Calculated properties

Within ωB97M-V/C-PCM//B3LYP-D4, the aqueous cleavage of the Ga-O bond of Ga(OH)2(H2O)-OZn(OH)(H2O)2 (a cluster model of an oxide of In, Ga, Zn or Sn, such as IGZO or ITO) by H3PO4 (3 further explicit waters, etchant at 1 mol/L, direct path with no adduct) (remark: this method missed its lab check; the change with temperature is unreliable; another path, with a much lower barrier, may be taken instead; the metal has fewer neighbors than in many solids, so may react far more easily than its film; the metal may hold too few waters; ωB97M-V's barriers on metals are below measured ones; forms with a further bridge, which can be much lower, were left out) is found to have a common logarithm of the transition-state theory (TST) rate per bond per second in 1 molar etchant at 80 °C of 5.9 and a common logarithm of the transition-state theory (TST) rate per bond per second in 1 molar etchant at 160 °C of 7.2. Within HSE06 on r2SCAN+rVV10 geometries, a GaSe multilayer of 4 layers with stacking sequence AbbA, CaaC, AbbA, BaaB (stacking listed bottom to top, anions in uppercase) (remark: not checked against measurements) is found to have a VBM vs. upper vacuum level (at 0.08 of Γ→M) of -5.736 eV, a layer-projected weight of the valence band maximum (VBM) on layer 1 from the bottom of 14 %, a layer-projected weight of the valence band maximum (VBM) on layer 2 from the bottom of 36 %, a layer-projected weight of the valence band maximum (VBM) on layer 3 from the bottom of 36 %, a layer-projected weight of the valence band maximum (VBM) on layer 4 from the bottom of 13 % and a conduction band edge at Γ with respect to the vacuum level above the slab of -3.607 eV. Within r2SCAN+rVV10, HfO2 (polar orthorhombic, No. 29) doped with Ca and Ta on 3.12% and 6.25% of the cation sites respectively (no applied stress, one quasirandom Hf29Ta2CaO64 supercell, single-domain homogeneous reversal by way of the T phase (P4_2/nmc)) (remark: not checked against measurements) is found to have a switching barrier E_b of 75.3 meV per formula unit, an energy of the switched state relative to the initial state, with the dopant sites unchanged of -4.0 meV per formula unit and a spontaneous polarization P_s (half the switched charge along c) of 54.2 μC cm⁻². Within r2SCAN+rVV10, MoCl5 adsorbed on fluorinated rutile TiO2(110), with 5.2 terminal F and 5.2 bridging F per nm² (coverage 0.87 per nm², intact) (remark: the gap nearly closes, so it's sensitive to the cell and method; the surface is metastable, as it has a lower form) is found to have a d_min(Mo_ads-F_surf) of 2.20 Å and a largest Mo-Cl bond length change upon adsorption of 0.073 Å. Within RPBE//rev-vdW-DF2, the reaction MoO2Br2* + SiCl3* → MoO2Br* + SiBrCl3* on Si-terminated Mo5Si3(110) (remark: only an estimate, as no saddle converged) is found to have a reaction barrier referenced to the separately adsorbed reactants of 1.68 eV. The Al(Ga)–Mn(Ga) complex in gallium(III) nitride (charge +1, spin 3/2, about C1 symmetry, nucleus: Mn with 4 N at 1.87 to 1.93 Å, part of the defect and with the most spin) was studied in PBEsol on HSE06 geometries, where its Voronoi atomic spin population ρ equals 2.708 electrons. The Hf(Al)–H(i) complex in theta-aluminum oxide in C2/m (lowest formation energy configuration for each q) was studied in HSE06 hybrid DFT (remark: the supercell may bias an open shell's anisotropy; not checked against measurements), where its lowest eigenvalue of the elastic dipole tensor in charge state -1, with the Fermi level at the VBM (positive for lattice expansion) equals 17.4 eV, its intermediate principal component of the defect elastic dipole in charge state -1, Fermi energy at the valence-band maximum, positive for a defect that expands the host equals 20.5 eV and its P_1 in the -1 charge state for E_F = E_v (elastic dipole principal values ordered P_1 ≥ P_2 ≥ P_3, positive for dilatation of the crystal) equals 22.6 eV. The reaction O-InMe2* + OH → O-InMe(OH)* + Me (ligand's substitution by a radical; following O-H* + InMe3 → O-InMe2* + CH4; the grafted In is bonded to one O and one OH of the surface) on hydroxylated bixbyite In2O3(111) (3.4 bridging OH nm⁻²) (in-plane supercell area 1.78 nm²) was studied in r2SCAN+rVV10 (remark: not checked against measurements; a barrierless path may exist; a lower path may exist; the surface has already gained unpaired spins), where its energy barrier measured from the adsorbed state equals 0.12 eV. Within RPBE on PBEsol geometries, the C interstitial at a ⟨100⟩ edge dislocation in tungsten in Im-3m (⟨100⟩(011) slip system, dislocation line along ⟨011⟩, one defect every 8.9 Å along the dislocation) (remark: the same calculation in r2SCAN missed its lab check) is found to have an E_b to the dislocation, positive if attractive of 2.86 eV. the reaction Ir(hfac)(CO)2* → Ir(hfac)(CO)* + CO* on Ir(211) precovered with 5.5 CH3 per nm² (1.82 nm² cell, hfac: hexafluoroacetylacetonate) was studied in RPBE//rev-vdW-DF2 (remark: the saddle has no imaginary mode on a rigid slab; the reactant is unbound in this method, so this means little; the top lies below the separated reactants or products), where its energy barrier for the surface reaction from the adsorbed initial state equals -0.01 eV. The C(Si)–Mg(Si) complex in 4H-silicon carbide (on two quasi-cubic Si lattice sites, total spin moment 1 μB in the -1 charge state and 0 μB in the -2 charge state) was studied in r2SCAN meta-GGA (remark: such energies were too low in their lab check), where its E_em^vert (e⁻ capture, initial q = -1) equals 1.01 eV, its E_abs for electron photoemission to the conduction band from q = -2 (vertical) equals 1.74 eV, its vertical emission energy for radiative capture of a hole by the defect in charge state -2 equals 0.87 eV and its vertical excitation energy from the VBM to the defect level, initial charge state -1 equals 1.60 eV. the insertion reaction MoO2Br2 + SiHCl → MoO2(SiHBrCl)Br in the gas phase was studied in PW6B95-D3(BJ)//ωB97X-D3(BJ) (remark: the same calculation in ωB97M-V missed its lab check on activation energies), where its enthalpy of the singlet transition state for step 2 of 2 relative to the separated reactants at 298 K equals -154.3 kJ/mol. Within PBEsol on HSE06 geometries, the Al(Hf)–Si(Hf) complex in HZO in Pc (polar orthorhombic phase, Hf and Zr in alternate (001) planes, charge 0, spin 1/2, about C1 symmetry, nucleus: Zr with 7 O at 2.05 to 2.32 Å, 3.44 Å from the atom with the most spin) (remark: a lower, rearranged state exists) is found to have a quadrupole interaction constant eQV_zz/h for zirconium-91 of -22.4 MHz and a Voronoi atomic spin population ρ of 0.000 electrons. Within CCSD(T)//ωB97X-D3(BJ), gaseous AsMe2Ph (name: dimethyl(phenyl)arsine) (remark: not checked against measurements) is found to have an IE_v of 8.63 eV and an adiabatic ionization energy of 7.76 eV. Within binary-encounter-Bethe (BEB) theory on G0W0 levels//ωB97X-D3(BJ), gaseous SnOBr2 (name: dibromooxotin) (remark: not checked against measurements) is found to have a total electron-impact ionization cross section Q_ion(100 eV) of 12.7 Å², a total electron-impact ionization cross section Q_ion(200 eV) of 9.75 Å², a total electron-impact ionization cross section Q_ion(500 eV) of 5.56 Å² and a total electron-impact ionization cross section Q_ion(1000 eV) of 3.32 Å². The B(Si)–Li(i) complex in low quartz (silicon dioxide) (charge +1, spin 1/2, about C1 symmetry, nucleus: O with 2 Si at 1.60 to 1.63 Å, 2.51 Å from the atom with the most spin) was studied in HSE06 hybrid DFT, where its ¹⁷O hyperfine coupling (A_xx + A_yy + A_zz)/3 equals -4.46 MHz, its ¹⁷O anisotropic HFCC A_aniso (A∥ = A_iso + 2A_aniso) equals -13.0 MHz, its oxygen-17 quadrupole coupling constant (QCC) equals -5.19 MHz, its EFG asymmetry parameter η equals 0.45, its Voronoi atomic spin population ρ equals 0.068 electrons and its s-orbital spin population in the atom's PAW sphere equals 0.001 electrons.